r²SCAN run on IrSi–SiGe(001) interface finished: interface energy = 1.16 J/m²
HSE06 with spin–orbit coupling run on junction between In₀.₄₃₇₅Ga₀.₅₆₂₅As and In₀.₃₇₅Al₀.₆₂₅P, coherently strained to (001)-oriented In₀.₃₇₅Ga₀.₆₂₅As finished: electron barrier from the first layer into the second = 0.479 eV, hole barrier from the first layer into the second = 0.631 eV, computed first layer's gap = 0.723 eV, computed second layer's gap = 1.83 eV
r²SCAN+rVV10 with HSE06 band edges run on Pnma CaZrO₃(010)/C2/m Al₂O₃(100) finished: valence offset (film less substrate) = -0.165 eV, conduction offset (film less substrate) = -1.17 eV
r²SCAN+rVV10 with HSE06 band edges run on Fm-3m SrS(100)/F-43m BAs(100) finished: valence offset (film less substrate) = -1.75 eV, conduction offset (film less substrate) = -0.0912 eV
HSE06 with spin–orbit coupling run on junction between In₀.₅₆₂₅Ga₀.₄₃₇₅As and Al₀.₅₆₂₅Ga₀.₄₃₇₅As₀.₁₂₅Sb₀.₈₇₅, coherently strained to (001)-oriented InP finished: electron barrier from the first layer into the second = 0.945 eV, hole barrier from the first layer into the second = -0.514 eV, computed first layer's gap = 0.601 eV, computed second layer's gap = 1.03 eV
r²SCAN+rVV10 with HSE06 band edges run on C2/c Nb2O5(100) on P3121 GaPO4(0001), fit 2 finished: valence offset (film less substrate) = 0.733 eV, conduction offset (film less substrate) = -1.87 eV
r²SCAN run on Cu–CdS(10-10) interface finished: interface energy = 1.00 J/m²
r²SCAN with HSE06 band edges run on IrPt on top of HfO₂ (remark: a learned potential made the glass; doubtful) finished: hole barrier = 2.78 eV